Compound & Symmetry & Method & Result \\
\hline
Sr4RuO6 & R-3c & r2SCAN & ratio of bulk to shear moduli (K/G) 1.90; speed of longitudinal sound waves 5.68 km s⁻¹; transverse acoustic velocity 3.16 km s⁻¹; vm 3.52 km s⁻¹; θD 427 K; glass limit of κ_lat 1.1 W/(m K) \\
AgLiNa2Cl4 & Imma & r2SCAN shifted to the HSE06 gap & direct-transition absorption onset at α = 1 × 10⁴ cm⁻¹ 5.50 eV; computed absorption edge offset above Eg 0.90 eV; direct-transition absorption onset at α = 10 × 10⁴ cm⁻¹ 6.75 eV; 589 nm absorption coefficient due to k-conserving transitions 0.00 per μm; ideal PCE at 0.5 μm absorber thickness (direct transitions only) 0.0 % \\
Ni3CuBe2 & P4/mmm & r2SCAN & DOS at the Fermi level 0.32 per eV per atom \\
AuMgSrGe2 & I-4m2 & r2SCAN & density of states at the Fermi level with spin-orbit coupling 0.22 per eV per atom \\
MnP2O7 & P-1 & r2SCAN+U & Mn 3d electron count per atom (filled states) 4.7; VBM-referenced center of mass of the occupied Mn 3d partial DOS -4.14 eV; P 3p electron count per atom (filled states) 1.1; VBM-referenced center of mass of the occupied P 3p partial DOS -5.39 eV; O 2p electron count per atom (filled states) 5.0; VBM-referenced center of mass of the occupied O 2p partial DOS -2.96 eV \\
VTe2 & R3m & r2SCAN+rVV10 & modulus of elasticity in shear 17.9 GPa; elastic modulus (E) 45.5 GPa; Poisson coefficient 0.27; crystal density 6.49 g/cm³; bulk modulus 26.4 GPa; elastic anisotropy (universal index) 2.1 \\
HfZrBiAs & P63mc & r2SCAN & absolute value of eQV_zz/h at the zirconium nucleus 7.56 MHz; highest pure quadrupole resonance frequency of zirconium 2.27 MHz; electric field gradient (EFG) Vzz at bismuth nuclei -10.6 ×10²¹ V/m²; EFG asymmetry parameter η at the Bi site 0.00; absolute value of eQV_zz/h at the bismuth nucleus 108 MHz; highest pure quadrupole resonance frequency of bismuth 18.1 MHz \\
RhCa3Sr & Pm-3m & r2SCAN & colour parameter L* 77; colour parameter a* -1; colour coordinate b* 4; C* value in CIELAB color space 4 \\
Ir2USi2 & I4/mmm & r2SCAN & modulus of elasticity in shear 120 GPa; elastic modulus (E) 296 GPa; Poisson coefficient 0.24; crystal density 13.6 g/cm³; bulk modulus 187 GPa; elastic anisotropy (universal index) 0.13 \\
ZnBaCsBr5 & C2/c & r2SCAN + spin-orbit coupling & valence-band spin splitting 0.00 meV; linear spin-splitting coefficient for holes 0.00 eV Å; spin-splitting energy ΔE (CB) 0.00 meV; k-linear conduction-band spin-splitting coefficient 0.00 eV Å \\
Fe2SrOS2 & Pmmn & HSE06 & computed VBM–CBM gap 2.50 eV \\
Zn3AuBa3 & C2/m & r2SCAN & mean atomic volume 31.4 A^3/atom \\
Mg3Te2O6Br2 & C2/m & r2SCAN+rVV10 & average Bader volume per Mg atom 5.4 Å^3; average Bader volume per Te atom 20.3 Å^3; average Bader volume per Br atom 39.0 Å^3; average Bader volume per O atom 15.9 Å^3 \\
NaCl-type DyP & - & r2SCAN & unscreened plasma frequency 2.04 eV; root-mean-square Fermi velocity 6.66 ×10⁵ m/s; bulk resistivity × electron mean free path 81.0 ×10⁻¹⁶ Ω m² \\
ZnPd8Sb2 & Immm & r2SCAN & single-crystal elastic constant C11 209 GPa; single-crystal elastic constant C12 126 GPa; single-crystal elastic constant C13 143 GPa; single-crystal elastic constant C22 196 GPa; single-crystal elastic constant C23 125 GPa; single-crystal elastic constant C33 179 GPa \\
ordered CuAlSe1.5S0.5 & C2 & r2SCAN & ratio of bulk to shear moduli (K/G) 2.29; speed of longitudinal sound waves 5.16 km s⁻¹; transverse acoustic velocity 2.71 km s⁻¹; vm 3.03 km s⁻¹; θD 328 K; glass limit of κ_lat 0.78 W/(m K) \\